First-principles data

With PBEsol, we obtain for Al1 In5 P6 in No. 25 an E_f of -0.26 eV/atom.
With PBEsol, we obtain for As1 B1 Ga1 N1 in No. 8 an E_f of -0.21 eV/atom.
Calculations on Ge5 Si1 in No. 44 with PBEsol yield an E_f of 0.01 eV/atom.
With LDA, we obtain for layered LiMoO2 in R-3m (remark: doubtful: it includes the strain energy of another functional's geometry) an E_f of -2.26 eV/atom.
With PBE+D3(BJ), we obtain for As1 Cs3 I9 Sb1 in No. 156 (remark: doubtful: it includes the strain energy of another functional's geometry) an E_f of -1.17 eV/atom.
Calculations on ordered Hf0.5Zr0.5Ge0.5Si0.5O4 in No. 82 with LAK (remark: doubtful: it includes the strain energy of another functional's geometry) yield an E_f of -3.17 eV/atom.
Calculations on ordered Hf0.25Zr0.25Ti0.5Se2 in No. 10 with SevenNet-l3i5 (machine-learned potential) (remark: doubtful: it includes the strain energy of another functional's geometry) yield an E_f of -1.19 eV/atom.
With PBEsol, we obtain for ordered PbZr0.5Ti0.5O3 in No. 225 an E_f of -2.47 eV/atom.